DFT results

[GGA-PBEsol] Ti4SeS (P-6m2): second-order elastic constant C44 = 96.76 GPa, Drude ħω_p (rms average over x, y and z) = 1.571 eV, ω_p (basal plane) = 1.870 eV, Drude plasma frequency for light polarized along c = 0.645 eV, direction-averaged resistivity scaling figure of merit (ρ_0λ) = 37.73 10⁻¹⁶ Ω m², basal-plane ρλ = 26.86 10⁻¹⁶ Ω m²